Calculated properties

Crystal; Space group; System; Functional; Remark; Result
Ag7 Au1 Bi2 In4 Sb2; Cm, #8; -; PBEsol; -; DOS near EF (about ±0.4 eV) 0.362 states/eV per atom
ordered Sc₀.₆₂₅In₀.₃₇₅N; Cmmm, #65; neutral vacancy on the N sublattice (next to 1 In and 5 Sc), relative to the pure elements, supercell of 32 atoms; r2SCAN; -; energy of formation 3.7 eV
D88 Zr₅Si₃; -; Ga substituting for Si, substituted fraction x = 1/12; r2SCAN; -; substitutional energy 0.6 eV
S4 Sn1 V1; C2/m, #12; 2D slab, 2 ML; rVV10; -; "DOS near EF (about ±0.2 eV) 0.384 states/eV per atom; spin polarization P close to the Fermi level 68.49 %; largest local magnetic moment (spin contribution) 0.730 μB"
SrPdNiSb2; P4/nmm; -; r2SCAN; -; ΔHf -0.7 eV/atom
Cs3 F6 Ir1; C2/m, #12; -; SevenNet-l3i5 (machine-learned potential); -; ΔHf -2.3 eV/atom
Ag1 Co2 Ni1; I4/mmm, #139; -; HSE06; -; magnetic moment 1.2 μ_B/atom
ordered GaSe₀.₇₅S₀.₂₅; Pmn2₁, #31; neutral vacancy on the S sublattice, cell size N_atoms = 32; PBEsol+D3; -; "calculated maximum bandgap in the neighbourhood of the Fermi energy 0.338 eV; calculated energy gap between occupied and unoccupied states 0.338 eV"
As1 Ca1 Se3; P1, #1; -; LDA; -; "calculated maximum bandgap in the neighbourhood of the Fermi energy 0.794 eV; calculated energy gap between occupied and unoccupied states 0.794 eV"
Al1 S2 Se2 Ta1; P1̄, #2; -; HSE06+D3(BJ); doubtful: it includes the strain energy of another functional's geometry; ΔHf -1.0 eV/atom
Ti2PdSi2; P4/mbm; (100) surface, 12.4 Å film; optB88-vdW; -; calculated E_gap 0.0 eV
Ag2 Al2 Zn3; C2/m, #12; neutral Zn on the Ag site, cell size N_atoms = 28; PBEsol; -; DOS near EF (about ±0.4 eV) 0.306 states/eV per atom
Lu2 Ni2 Sn1; P4/mbm, #127; -; PET-OMat-S (machine-learned potential); -; ΔHf -0.6 eV/atom
SrIn5; P6/mmm; (10-10) surface, 9.0 Å film; PBEsol; -; E_vac − EF 3.9 eV
Fe2 Ni1 W1; I4̄m2, #119; -; PBEsol; -; "DOS near EF (about ±0.2 eV) 0.810 states/eV per atom; mean Fermi velocity ⟨vF⟩ 3.101 10⁵ m/s; spin polarization P close to the Fermi level -12.37 %; polycrystalline shear modulus in the Voigt-Reuss-Hill approximation 119.1 GPa; polycrystalline Young's modulus (Hill) 310.4 GPa; C11 341.7 GPa"
N4 Sc1 Zr4; I4/m, #87; -; PET-MAD-S 1.6 (machine-learned potential); without LO-TO splitting; top zone-centre optical mode 555 cm^-1